Simulation summary

Crystal & Space group & Theory & Volume per atom [Å3/atom] \\
\hline
TiIrCuZn & F-43m, #216 & r²SCAN & 13.8 \\